Calculated properties

r2SCAN meta-GGA gives Y5Cu (P4/mmm) a shear modulus of 24.7 GPa, a modulus of elasticity in tension of 62.6 GPa, a negative ratio of transverse to axial strain of 0.27, a density ρ of 4.80 g/cm^3, a bulk modulus of elasticity of 44.4 GPa and an elastic anisotropy (universal index) of 1.0.
r2SCAN meta-GGA gives YRh2Al (#225) a shear modulus of 56.1 GPa, a modulus of elasticity in tension of 150 GPa, a negative ratio of transverse to axial strain of 0.34, a density ρ of 8.08 g/cm^3, a bulk modulus of elasticity of 152 GPa and an elastic anisotropy (universal index) of 0.32.